Calculated properties

According to r²SCAN+rVV10, a free-standing (1̄01) slab of monoclinic (P21/c) HfO₂ with 8 cation layers (with 1 HF taken up on each face per 35 Å² cell) (remark: not checked against measurements; sensitive to the arrangement of H) has an absolute vacuum-level difference between the two surfaces of 0.01 eV and an ionisation potential shift relative to the clean slab (measured from the bulk valence band maximum, averaged over the two faces) of 0.63 eV.

According to PBEsol on r²SCAN+rVV10 geometries, an unsupported (110) nanosheet comprising 8 cationic layers of orthorhombic Pca21-Hf₀.₅Zr₀.₅O₂ (polar axis c, Hf and Zr in alternate planes, with 4 H2O taken up on each face per 37 Å² cell) (remark: not checked against measurements; some molecules are loosely bound and turn easily; sensitive to the arrangement of H) has an absolute vacuum-level difference between the two surfaces of 0.00 eV.

According to LDA on r²SCAN+rVV10 geometries, a free-standing (001) film of 6 cation layers cut from brookite (Pbca) TiO2 (indexed on a 9.2 × 5.4 × 5.1 Å cell, with 3 H2O taken up on each face per 50 Å² cell) (remark: not checked against measurements; sensitive to the arrangement of H) has an absolute vacuum-level difference between the two surfaces of 0.00 eV.

According to r²SCAN+rVV10, a free-standing (112) film of 8 cation layers cut from tetragonal (P42/nmc) ZrO2 (indexed on a 3.6 × 3.6 × 5.2 Å cell, with 1 NH3 taken up on each face per 37 Å² cell) (remark: not checked against measurements; it may have no barrier to the lower form; sensitive to the arrangement of H; only metastable) has an absolute vacuum-level difference between the two surfaces of 0.14 eV and an ionisation potential shift relative to the clean slab (measured from the bulk valence band maximum, averaged over the two faces) of 1.08 eV.